DFT results

Li2MgIn (Fm-3m) | GGA-PBEsol | E_form -0.25 eV per atom